Computed values

When the (312) surface of Sc2ZrTaOs4 in P4/mmm is calculated with r2SCAN meta-GGA, the electron work function is 3.69 eV.